Simulation summary

When Hf3Pt2NiAl3 in No. 189 is calculated with PBEsol, the formation energy is -0.90 eV per atom.